First-principles data

Within r²SCAN, Sn substituting for Sb (site 1 of 2) in Ba3Sb2O (Pbam) (1 in 16) is found to have a lattice constant a of 12.63 angstrom, a lattice parameter b of 12.88 angstrom, a c of 5.077 angstrom, a ⟨dNN⟩ at the dopant site of 2.865 angstrom and a volume change per atom of 0.497 %.
La3Ag2NiGaSn2 (Amm2) was studied in SevenNet-l3i5 (machine-learned potential), where its enthalpy of formation equals -0.5 eV/atom.
Within PBEsol, In3AlP2Sb2 (Amm2) is found to have a computed E_LUMO − E_HOMO of 0.040 eV.
Sc-site Pb in zircon-type VScO4 (Pb doping level: 25%) was studied in AM05 (remark: doubtful), where its total magnetic moment per cell equals 0.027 Bohr magnetons and its maximum local spin moment equals 0.007 Bohr magnetons.
The (101) surface of Hf5MnSb2 (I4/mcm) (7.3 Å film) was studied in PBEsol, where its mean nearest-neighbour distance equals 2.648 angstrom, its height difference between the highest and lowest nuclei in the film equals 6.070 angstrom and its shortest interatomic distance equals 2.245 angstrom.
Within LDA, BiSbSi2O7 (C2) is found to have a computed energy band gap of 2.1 eV.
Within r2SCAN+rVV10, a neutral missing In atom in GaIn4P5 (I-4) (supercell size: 30 atoms) is found to have a total magnetic moment per cell of 3 Bohr magnetons and a maximum local spin moment of 0.417 Bohr magnetons.
Within AM05, neutral In on the Ga site (site 2 of 2) in GaInScN3 (C2) (36-atom supercell, referenced to the pure elements) (remark: doubtful: it includes the strain energy of another functional's geometry) is found to have a formation energy of 0.7 eV.
Within LDA, InSeO3F (010) (P2_1/m) (thickness t = 10.2 Å) is found to have an ionization potential (IP) of 7.3 eV.
Within PBEsol, the (10-10) surface of Zr2V3Ir (P63/mmc) (4.4 Å film) is found to have a vacuum work function of 3.6 eV.
A 2D sheet of CuTeSeCl (P2_1/c) (1-layer-thick film) was studied in rVV10, where its orientationally averaged effective hole mass (harmonic average) equals 0.822 m_0.
A neutral Pd-on-Mo antisite in MoPd5 (Cmmm) (36-atom cell) was studied in r2SCAN+D3(BJ)-ATM, where its average DOS within approximately ±0.4 eV of the Fermi level equals 0.885 states/eV per atom.